Crystal & Space group & System & Functional & Typical nearest-neighbor distance d(Mg–Mg) [angstrom] & Typical interatomic distance from magnesium to the closest aluminum atom [angstrom] & Typical interatomic distance from magnesium to the closest iridium atom [angstrom] & Typical nearest-neighbor distance d(Al–Al) [angstrom] & Typical interatomic distance from aluminum to the closest iridium atom [angstrom] & Typical nearest-neighbor distance d(Ir–Ir) [angstrom] \\
\hline
cubic IrAl & Pm$\bar{3}$m & randomly distributed substitutional Mg on Al sites, 6.1 per 100 lattice sites, or 12% of the Al sites & PBEsol & 3.39 & 2.97 & 2.61 & 2.99 & 2.56 & 2.96 \\